Calculated properties

Q: What does r²SCAN give for Ag substitution for Ni at the (110) TB in MnP-type NiSi (substituting on the most compressed Ni site, one solute atom per 0.68 nm²) (remark: not checked against measurements)?
A: The segregation energy from a substitutional site in bulk NiSi (negative if bound) is 0.15 eV.